First-principles data

We ran vdW-DF2 on Mg4 O7 Zn3 [R-3m] (R-3m order with 14% unlike pairs) (remark: doubtful: it includes the strain energy of another functional's geometry) and found that its relative energy E_rel (reference: R3m ordering) is 2.309 meV/atom. When ordered Ga0.5Al0.5As [Ima2] is calculated with PET-MAD-S 1.6 (machine-learned potential), the relative energy E_rel (reference: R3m ordering) is 0.277 meV/atom.